amorphous In16Se84 / r2SCAN with HSE06's shift (remark: a learned potential made the glass) / real part of the refractive index at 1550 nm: 2.896
As$_{0.35}$Sb$_{0.25}$S$_{0.24}$Se$_{0.16}$ glass / r2SCAN with HSE06's shift (remark: a learned potential made the glass) / real part of the refractive index at 1550 nm: 3.318
Se$_{0.36}$As$_{0.3}$Ge$_{0.17}$Te$_{0.17}$ glass / r2SCAN with HSE06's shift (remark: a learned potential made the glass) / real part of the refractive index at 1550 nm: 3.070
Ge$_{0.37}$S$_{0.3}$In$_{0.2}$Te$_{0.13}$ glass / r2SCAN with HSE06's shift (remark: a learned potential made the glass) / real part of the refractive index at 1550 nm: 3.994
Sb$_{0.4}$Se$_{0.32}$Te$_{0.28}$ glass / r2SCAN with HSE06's shift (remark: a learned potential made the glass) / real part of the refractive index at 1550 nm: 4.103
S$_{0.61}$Se$_{0.23}$Ge$_{0.16}$ glass / r2SCAN with HSE06's shift (remark: a learned potential made the glass) / real part of the refractive index at 1550 nm: 2.165
Te$_{0.63}$Ge$_{0.27}$Se$_{0.1}$ glass / r2SCAN with HSE06's shift (remark: a learned potential made the glass) / real part of the refractive index at 1550 nm: 4.038
Se$_{0.3}$Si$_{0.27}$Ge$_{0.25}$Te$_{0.18}$ glass / r2SCAN with HSE06's shift (remark: a learned potential made the glass) / real part of the refractive index at 1550 nm: 3.161
amorphous Ga30Se70 / r2SCAN with HSE06's shift (remark: a learned potential made the glass) / real part of the refractive index at 1550 nm: 2.650
S$_{0.58}$As$_{0.32}$Ge$_{0.1}$ glass / r2SCAN with HSE06's shift (remark: a learned potential made the glass) / real part of the refractive index at 1550 nm: 2.349
Se$_{0.37}$S$_{0.24}$Ge$_{0.2}$As$_{0.19}$ glass / r2SCAN with HSE06's shift (remark: a learned potential made the glass) / real part of the refractive index at 1550 nm: 2.429
amorphous Ge23Sb23Se54 / r2SCAN with HSE06's shift (remark: a learned potential made the glass) / real part of the refractive index at 1550 nm: 3.316
Ge$_{0.39}$Se$_{0.38}$Te$_{0.23}$ glass / r2SCAN with HSE06's shift (remark: a learned potential made the glass) / real part of the refractive index at 1550 nm: 3.306
Te$_{0.54}$Se$_{0.23}$In$_{0.18}$Ge$_{0.05}$ glass / r2SCAN with HSE06's shift (remark: a learned potential made the glass) / real part of the refractive index at 1550 nm: 4.011
Se$_{0.49}$S$_{0.32}$Ge$_{0.19}$ glass / r2SCAN with HSE06's shift (remark: a learned potential made the glass) / real part of the refractive index at 1550 nm: 2.293
Ge$_{0.45}$Se$_{0.38}$Te$_{0.17}$ glass / r2SCAN with HSE06's shift (remark: a learned potential made the glass) / real part of the refractive index at 1550 nm: 3.558